{"compound": "Sc1 Si2 V1", "space_group": "Pmn2₁", "system": "-1% (001) biaxial strain", "method": "PET-MAD-S 1.6 (machine-learned potential)", "strain energy [meV/atom]": 2.757, "mean in-plane normal stress in the tension-positive convention [GPa]": -2.933}
{"compound": "Ba2CaMoO6", "space_group": "Fm-3m", "system": "+1.5% biaxial strain in the (001) plane", "method": "PBE", "strain energy [meV/atom]": 4.498, "mean in-plane normal stress in the tension-positive convention [GPa]": 3.336}